First-principles data

At the r2SCAN with half a core hole level, an O atom (neighbours Ga at 1.86 Å (which has 4 O), Zn at 1.95 Å (4 O), In at 2.13 Å (6 O); 1.99 Å from the defect) at an O vacancy (charge +2; the missing O was bonded to 2 Ga and 1 Zn; nearest metals Ga at 2.1 Å, Zn at 2.2 Å, Ga at 2.6 Å, Zn at 3.0 Å and In at 3.2 Å) in amorphous-phase InGaZnO$_{4}$ (convolved with a 1 eV broadening function, energies calibrated on the observed peak of ZnO) (remark: such values missed their lab check; a learned potential made the glass) shows an onset of the O K-edge absorption (where the cross-section reaches 0.25 Mb) of 531.70 eV, a centroid of the O K-edge absorption (over 528 to 548 eV) of 538.64 eV, a peak energy of the O K-edge absorption (1st of 4 peaks) of 533.7 eV, a peak energy of the O K-edge absorption (2nd of 4 peaks) of 536.7 eV, a peak energy of the O K-edge absorption (3rd of 4 peaks) of 538.7 eV and a peak energy of the O K-edge absorption (4th of 4 peaks) of 541.7 eV.